First-principles data

HISS+SOC run on BiCa2OSbSr2 (100) (I4mm), slab thickness = 11.9 Å (remark: doubtful) finished: WF = 3.08 eV
optB88-vdW run on Ca6GePd2 (10-10) (P-62m), slab thickness = 13.4 Å finished: WF = 2.57 eV
rev-vdW-DF2 run on Ag4Pd5Zn (110) (P4/mmm), slab thickness = 4.0 Å finished: WF = 5.05 eV
TM run on IrRh2Zn (100) (I-4m2), slab thickness = 3.8 Å finished: WF = 4.90 eV